Simulation summary

r2SCAN+rVV10 run on slab model of the tetragonal Hf0.5Zr0.5O2 (112) surface (P42/nmc, free-standing, 8 cation layers), indices based on a 3.6 × 3.6 × 5.2 Å unit cell, layered Hf/Zr ordering, 3 adsorbed HCl per face, 37 Å² surface cell (remark: not checked against measurements; it may have no barrier to the lower form; only metastable) finished: surface stress along the 5.06 Å cell edge (tensile positive) = -2.46 N/m, surface stress perpendicular to the 5.06 Å cell edge (tensile positive) = -0.47 N/m, magnitude of the shear component of the surface stress along the 5.06 Å axis = 0.04 N/m
PBE0-D3(BJ)//ωB97X-D3(BJ) run on gas-phase ion-pair formation e⁻ + MgCp(NHtBu) → Mg(NHtBu)⁺ (rearranged) + Cp⁻ + e⁻ (remark: not checked against measurements) finished: thermodynamic energy threshold E_thr at 0 K = 8.41 eV